| Compound | Space group | Case | Functional | Remark | Result |
|---|---|---|---|---|---|
| Mn2AuC | R-3m | (11-20) surface, 4.3 Å film | PBEsol+DMFT | - | largest lasting moment of a d shell in the paramagnet 3.134 μB; largest instantaneous moment of a d shell 3.383 μB |
| orthorhombic Cu<sub>2</sub>SiS<sub>3</sub> | Cmc2<sub>1</sub>, no. 36 | (110) facet, 16.3 Å film | PBEsol | - | surface energy 0.45 J/m² |
| ZrVO4 | C2/m | neutral Ar interstitial, 36-atom cell | r²SCAN | - | net spin moment of the cell 6 μB; largest spin moment on one atom 0.799 μB |
| monoclinic lithium yttrium bismuth telluride Li<sub>2</sub>YBiTe<sub>4</sub> | P2/m, no. 10 | neutral Y monovacancy, 32-atom cell | mBEEF | doubtful: the moment doesn't fit the electron count, so bands are partly filled on this k-mesh | net spin moment of the cell 2.568 μB; largest spin moment on one atom 0.257 μB |
| cubic RhAsTe | P2<sub>1</sub>3, no. 198 | (001) facet, 12.3 Å film | OFR2 | doubtful: it includes the strain energy of another functional's geometry | surface energy 1.02 J/m² |
| Fe-Co compound Fe<sub>2</sub>Co<sub>3</sub> | - | thin (0001)-oriented layer, about 8 Å thick ({111} on the underlying cubic axes), with Pd for the outermost Co | WC | - | net magnetic moment 1.85 μB per atom |
| tetragonal Sc-Hf-Ir compound ScHfIr<sub>2</sub> | P4/mmm, no. 123 | (110) facet, 11.0 Å film | r2SCAN+SOC | - | work function 4.27 eV |
| tetragonal Ti-Zn-Sn compound Ti<sub>6</sub>ZnSn | P4/mmm, no. 123 | - | MACE-MPA-0 (machine-learned potential) | - | energy of mixing from Ti3Sn and Ti3Zn in the Pm-3m structure 7.703 meV/atom |
| Cs2PdH2 | I4/mmm | Rb substituting for Cs, 1 in 10 | r²SCAN | - | substitution energy 0.07 eV |
| monoclinic Ga<sub>3</sub>Al<sub>3</sub>Sb<sub>2</sub>PAs<sub>3</sub> | Cm, no. 8 | (010) facet, 12.3 Å film | r²SCAN | - | ionization potential 5.18 eV |
| orthorhombic Cd<sub>3</sub>S<sub>2</sub>Te | Fdd2, no. 43 | (010) facet, 6.4 Å film | HSE06 | - | electron affinity 3.66 eV |
| monoclinic Ca-Ir-Cu compound Ca<sub>4</sub>IrCu | C2/c, no. 15 | neutral Ca on the Cu site, 24-atom cell | r²SCAN | - | density of states within about 0.4 eV of the Fermi level 0.610 states/eV per atom |
| tetragonal Pu-Rh-In compound Pu<sub>2</sub>Rh<sub>2</sub>In | P4/mbm, no. 127 | (100) facet, 3.7 Å film | r²SCAN | - | surface energy 1.20 J/m² |
| monoclinic ordered Hf<sub>0.5</sub>Ti<sub>1.5</sub>N<sub>2</sub>Se | Cm, no. 8 | - | PET-OMat-S (machine-learned potential) | - | bulk modulus 144 GPa |
| VAu | P21/m | (010) surface, 6.9 Å film | HSE06 | - | work function 4.08 eV |
| mitrofanovite Pt<sub>3</sub>Te<sub>4</sub> | - | Sc atom occupying a Pt lattice site (next to 3 Pt and 3 Te), 1 in 12 | PBEsol | - | substitution energy -1.01 eV |
| orthorhombic YPdAl | - | (001) facet, 15.3 Å film | r2SCAN+D3(BJ)-ATM | - | work function 3.23 eV |
| orthorhombic tungsten molybdenum carbide WMoC | Pca2<sub>1</sub>, no. 29 | - | PBEsol | - | formation energy -0.16 eV per atom |
| tetragonal Zr-Au compound ZrAu<sub>2</sub> | I4/mmm, no. 139 | (100) facet, 7.1 Å film | HSE06 | - | density of states within about 0.2 eV of the Fermi level 0.527 states/eV per atom |
| orthorhombic titanium sulfide TiS<sub>5</sub> | Cmcm, no. 63 | - | rVV10 | - | lowest optical phonon at the zone centre (negative if imaginary) -189.4 cm⁻¹ |
| cubic RhAsS | P2<sub>1</sub>3, no. 198 | (001) facet, 14.4 Å film | PET-OMat-S (machine-learned potential) | - | surface energy 1.01 J/m² |
| Ta3WMo2 | P4/mmm | (101) surface, 12.1 Å film | PET-MAD-S 1.6 (machine-learned potential) | - | surface energy 3.30 J/m² |
| 2H-WSe<sub>2</sub> | - | Ru atom occupying a W lattice site, 1 in 8 | r2SCAN+D3(BJ) | - | lattice constant a 3.315 Å; lattice constant c 12.98 Å; mean distance from the doped site to its 6 nearest neighbours 2.508 Å; change in volume per atom 0.209 % |
| HfTiPt2Se8 | P2/m | - | vdW-DF-cx | - | density of states within about 0.4 eV of the Fermi level 0.256 states/eV per atom |